Simulation summary

MgSiO3 [Imm2] by DFT-PBEsol -> theoretical largest gap near E_F 4.557 eV, theoretical E_LUMO − E_HOMO 4.557 eV; vs measured: MgSiO3 (enstatite, Pbca): band gap = 8.8 eV (300 K, normal-incidence specular reflectance)
Ga4AuPt3Ba2 [P-4m2] by N12 -> average DOS within approximately ±0.4 eV of the Fermi level 0.546 states/eV per atom
niobium diarsenide [C2/m], chromium substitutional on niobium, Cr doping level: 10% by AM05 (remark: doubtful: the moment doesn't fit the electron count, so bands are partly filled on this k-mesh) -> theoretical E_LUMO − E_HOMO 0.000 eV
WCaSr2N4 [Pmn21], neutral antisite calcium on the tungsten sublattice, 32-atom supercell, referenced to the pure elements by DFT-PBEsol -> ΔE_f 8.54 eV
MgLa3Pt2AuIn2 [Amm2] by DFT-PBEsol -> compression modulus 86 GPa
HgNaSe [C2/m], (010) surface, slab thickness = 10.7 Å by hybrid DFT (HSE06) -> γ_surf 0.19 J m⁻²
IrRh2In3 [Cmmm] by PET-OMat-S (machine-learned potential) -> isotropic shear modulus μ (Hill approximation) 50.39 GPa, VRH Young's modulus 136.3 GPa, Poisson's ratio (Voigt–Reuss–Hill average) 0.353, longitudinal sound velocity v_l (polycrystalline) 4.289 km s⁻¹, polycrystalline shear wave velocity 2.045 km s⁻¹, Θ_D (elastic) 266.1 K
Ba4CaInAl5 [P-6m2], neutral Ba vacancy (14-fold site), 44-atom cell, from the pure elements by PBEsol+D3(BJ) (remark: doubtful: it includes the strain energy of another functional's geometry) -> ΔE_f 2.39 eV